{"formula": "Pt4PbBi2Sb", "sg": "Pmm2, No. 25", "xc": "PBE", "distance from lead to the furthest atom in its first coordination sphere [Å]": 2.922}
{"formula": "orthorhombic plumbous chloride", "case": "(010) in-plane biaxial strain of +1.2%", "xc": "PBEsol", "distance from lead to the furthest atom in its first coordination sphere [Å]": 3.092, "out-of-plane strain ε⊥ for the (010) orientation [%]": -1.130}
{"formula": "Pb8SeTe7", "sg": "C2/m", "case": "-0.8% uniaxial strain along [010]", "xc": "PBE", "distance from lead to the furthest atom in its first coordination sphere [Å]": 3.308, "⟨ε⊥⟩ [%]": 0.251}
{"formula": "AuCuCd2Pb2", "sg": "F222, No. 22", "xc": "PBE", "distance from lead to the furthest atom in its first coordination sphere [Å]": 3.873}
{"formula": "PbSi5Ge4C2", "sg": "Cm, No. 8", "case": "(001) in-plane biaxial strain of +0.5%", "xc": "r2SCAN", "distance from lead to the furthest atom in its first coordination sphere [Å]": 2.655, "out-of-plane strain ε⊥ for the (001) orientation [%]": -0.213}
{"formula": "Ti2CdPb", "sg": "Pmmm", "case": "+0.75% biaxial strain in the (001) plane", "xc": "PBE", "distance from lead to the furthest atom in its first coordination sphere [Å]": 3.107, "out-of-plane strain ε⊥ for the (001) orientation [%]": -0.524}
{"formula": "lead zirconate titanate 50/50 (Pb2ZrTiO6)", "sg": "Amm2, No. 38", "case": "uniaxial strain ∥ [010]: -1%", "xc": "PBE", "distance from lead to the furthest atom in its first coordination sphere [Å]": 3.016, "⟨ε⊥⟩ [%]": 0.858}
{"formula": "BaSr3Pb4", "sg": "Cm", "case": "+0.5% biaxial strain in the (001) plane", "xc": "PBE", "distance from lead to the furthest atom in its first coordination sphere [Å]": 3.865, "out-of-plane strain ε⊥ for the (001) orientation [%]": -0.281}
{"formula": "BaHgPb", "sg": "C2/m, No. 12", "case": "(001) in-plane biaxial strain of +4.5%", "xc": "r2SCAN", "distance from lead to the furthest atom in its first coordination sphere [Å]": 3.391, "out-of-plane strain ε⊥ for the (001) orientation [%]": -2.073}
{"formula": "BaPb2As2O8", "sg": "P1, No. 1", "case": "(010) in-plane biaxial strain of -1%", "xc": "PBEsol", "distance from lead to the furthest atom in its first coordination sphere [Å]": 2.958, "out-of-plane strain ε⊥ for the (010) orientation [%]": 1.241}
{"formula": "Cu2PbO2", "sg": "C2/c, No. 15", "case": "(010) in-plane biaxial strain of -0.75%", "xc": "r2SCAN", "distance from lead to the furthest atom in its first coordination sphere [Å]": 2.482, "out-of-plane strain ε⊥ for the (010) orientation [%]": 1.068}
{"formula": "Na2Au2PbGe", "sg": "Cm, No. 8", "case": "(001) in-plane biaxial strain of +3%", "xc": "PBE", "distance from lead to the furthest atom in its first coordination sphere [Å]": 2.972, "out-of-plane strain ε⊥ for the (001) orientation [%]": -3.108}
{"formula": "Cs2Pb2Cl3IBr2", "sg": "Pmm2, No. 25", "case": "(001) in-plane biaxial strain of -1%", "xc": "PBEsol", "distance from lead to the furthest atom in its first coordination sphere [Å]": 3.063, "out-of-plane strain ε⊥ for the (001) orientation [%]": 0.459}
{"formula": "Pb2SnS2Se", "sg": "Imm2", "case": "+2% uniaxial strain along [100], other dimensions held", "xc": "PBEsol", "remark": "doubtful", "distance from lead to the furthest atom in its first coordination sphere [Å]": 3.087}
{"formula": "Au2PbP2", "sg": "Cmcm, No. 63", "case": "(001) in-plane biaxial strain of +1.5%", "xc": "PBEsol", "distance from lead to the furthest atom in its first coordination sphere [Å]": 3.302, "out-of-plane strain ε⊥ for the (001) orientation [%]": -0.822}
{"formula": "Pb2HfTiO6", "sg": "Pmm2, No. 25", "case": "(100) in-plane biaxial strain of +1%", "xc": "PBEsol", "distance from lead to the furthest atom in its first coordination sphere [Å]": 2.899, "out-of-plane strain ε⊥ for the (100) orientation [%]": -0.702}
{"formula": "PbBiFeTiO6", "sg": "Imm2, No. 44", "xc": "r2SCAN", "distance from lead to the furthest atom in its first coordination sphere [Å]": 2.796}
{"formula": "Pb3Hg2Te5", "sg": "C2/m, No. 12", "case": "(100) in-plane biaxial strain of -2.4%", "xc": "PBEsol", "distance from lead to the furthest atom in its first coordination sphere [Å]": 3.190, "out-of-plane strain ε⊥ for the (100) orientation [%]": 3.098}
{"formula": "SrPbTi2O6", "sg": "Pmm2, No. 25", "case": "(100) in-plane biaxial strain of +0.8%", "xc": "PBEsol", "distance from lead to the furthest atom in its first coordination sphere [Å]": 2.558, "out-of-plane strain ε⊥ for the (100) orientation [%]": -0.520}
{"formula": "Pb3Se2Te", "sg": "Immm", "xc": "PBE", "distance from lead to the furthest atom in its first coordination sphere [Å]": 3.262}
{"formula": "PbBi", "sg": "C2/m, No. 12", "case": "(001) in-plane biaxial strain of -0.8%", "xc": "PBE", "distance from lead to the furthest atom in its first coordination sphere [Å]": 3.400, "out-of-plane strain ε⊥ for the (001) orientation [%]": 1.733}
{"formula": "Pb4Ti2Sb2O13", "sg": "Imm2, No. 44", "xc": "PBE", "distance from lead to the furthest atom in its first coordination sphere [Å]": 2.948}
{"formula": "Sn2PbSi5", "sg": "Cmm2, No. 35", "xc": "r2SCAN", "distance from lead to the furthest atom in its first coordination sphere [Å]": 2.770}
{"formula": "ordered PbS0.375Se0.625", "sg": "Pm, No. 6", "case": "(001) in-plane biaxial strain of +0.8%", "xc": "rev-vdW-DF2", "distance from lead to the furthest atom in its first coordination sphere [Å]": 3.199, "out-of-plane strain ε⊥ for the (001) orientation [%]": -0.129}
{"formula": "ZrPbSi2O8", "sg": "Pmmm, No. 47", "case": "pressurized to 10 GPa", "xc": "PBE", "distance from lead to the furthest atom in its first coordination sphere [Å]": 2.115, "dilatation ΔV/V [%]": -4.814}
{"formula": "SnPbGe2", "sg": "Pmn21, No. 31", "case": "(001) in-plane biaxial strain of -2%", "xc": "r2SCAN", "distance from lead to the furthest atom in its first coordination sphere [Å]": 2.725, "out-of-plane strain ε⊥ for the (001) orientation [%]": 1.851}
{"formula": "ScPb2TaO6", "sg": "Pmm2, No. 25", "case": "(001) in-plane biaxial strain of -2%", "xc": "PBEsol", "distance from lead to the furthest atom in its first coordination sphere [Å]": 2.637, "out-of-plane strain ε⊥ for the (001) orientation [%]": 1.757}
{"formula": "BaPb", "sg": "Cmcm", "case": "+1.6% biaxial strain in the (001) plane", "xc": "PBEsol", "distance from lead to the furthest atom in its first coordination sphere [Å]": 3.103, "out-of-plane strain ε⊥ for the (001) orientation [%]": -1.021}
{"formula": "PbZrO3", "sg": "Amm2", "case": "-1% biaxial strain in the (001) plane", "xc": "PBE", "distance from lead to the furthest atom in its first coordination sphere [Å]": 2.656, "out-of-plane strain ε⊥ for the (001) orientation [%]": 0.946}
{"formula": "Ca3PbF8", "sg": "Cmmm, No. 65", "case": "(001) in-plane biaxial strain of +1.5%", "xc": "PBE", "distance from lead to the furthest atom in its first coordination sphere [Å]": 2.567, "out-of-plane strain ε⊥ for the (001) orientation [%]": -1.465}
{"formula": "Pb5C3Ge2", "sg": "P3m1, No. 156", "case": "pressurized to 1.5 GPa", "xc": "r2SCAN", "remark": "doubtful", "distance from lead to the furthest atom in its first coordination sphere [Å]": 3.497}
{"formula": "BePbF4", "sg": "Pnma, No. 62", "case": "pressurized to 1 GPa", "xc": "rev-vdW-DF2", "distance from lead to the furthest atom in its first coordination sphere [Å]": 2.476, "dilatation ΔV/V [%]": -4.973}